HSE06 predicts that tetragonal Mg<sub>2</sub>Rh<sub>5</sub>CoB<sub>2</sub> (P4/mbm, No. 127) (remark: doubtful: the run may have ended in a false, metastable or unconverged electronic or spin state) has an electron spin polarization in an energy window around E<sub>F</sub> of -5.63 %.
HSE06 gives Mn substituting for Ru in RuCo2NiAl4 (P4/mmm) (1 in 4) an electron spin polarization in an energy window around E<sub>F</sub> of 8.65 %, a net μ<sub>spin</sub> per cell of 11.19 μB and a largest on-site spin moment of 3.651 μB.
PBEsol gives Ge substituting for Sb in EuCuSb (P63/mmc) (1 in 8) an electron spin polarization in an energy window around E<sub>F</sub> of 95.98 %, a net μ<sub>spin</sub> per cell of 55.19 μB and a largest on-site spin moment of 6.803 μB.
PBEsol predicts that the Fe<sub>Sn</sub> defect in gray tin (tin) (6.25% Fe substitution) (remark: doubtful) has an electron spin polarization in an energy window around E<sub>F</sub> of -30.83 %.
HSE06 predicts that substitutional vanadium on the Cu site (site 1 of 3) in triclinic Cu<sub>2</sub>C<sub>3</sub>S<sub>3</sub> (P-1, No. 2) (1-in-8 replacement) has an electron spin polarization in an energy window around E<sub>F</sub> of -25.61 %, a net μ<sub>spin</sub> per cell of 2.001 μB and a largest on-site spin moment of 1.993 μB.
r2SCAN predicts that a neutral H interstitial in LaIrCoO6 (P312) (27-atom cell) has an electron spin polarization in an energy window around E<sub>F</sub> of -35.58 %, a net μ<sub>spin</sub> per cell of 7.987 μB and a largest on-site spin moment of 1.118 μB.
PBEsol predicts that a monoclinic Fe<sub>5</sub>Ni(010) slab (C2/m, No. 12) (film thickness 7.3 Å) (remark: not the ground state) has an electron spin polarization in an energy window around E<sub>F</sub> of -14.60 % and a largest on-site spin moment of 2.877 μB.
r2SCAN predicts that a cubic MoCo<sub>2</sub>Al(110) slab (Fm-3m, No. 225) (film thickness 4.1 Å) has an electron spin polarization in an energy window around E<sub>F</sub> of -41.78 % and a largest on-site spin moment of 0.848 μB.
r2SCAN predicts that the neutral F<sub>i</sub> defect in trigonal Rb<sub>2</sub>OsF<sub>6</sub> (P-3m1, No. 164) (27-atom simulation cell) has an electron spin polarization in an energy window around E<sub>F</sub> of -97.26 %, a net μ<sub>spin</sub> per cell of 5 μB and a largest on-site spin moment of 1.222 μB.
BLYP gives the Sn<sub>In</sub> defect in hexagonal Ni<sub>3</sub>In (P6<sub>3</sub>/mmc, No. 194) (1-in-6 replacement) (remark: doubtful: the average over energy may be far from the value at the Fermi level itself, and can even change the other way) an electron spin polarization in an energy window around E<sub>F</sub> of -13.14 %.
MS-PBEl gives cubic Rb<sub>2</sub>LiVF<sub>6</sub> (Fm-3m, No. 225) an electron spin polarization in an energy window around E<sub>F</sub> of 100 % and a largest on-site spin moment of 1.901 μB.
r2SCAN gives the Ti<sub>V</sub> defect (15-fold site) in D88 pentavanadium trisilicide (1-in-20 replacement) (remark: doubtful: the cells may be in different spin or electronic states, so their differences needn't come from the stated change) an electron spin polarization in an energy window around E<sub>F</sub> of -1.26 % and a largest on-site spin moment of 0.978 μB.